Computed values

NbAs2S2 (space group P3m1); r²SCAN+D3; theoretical bandgap energy: 0.0 eV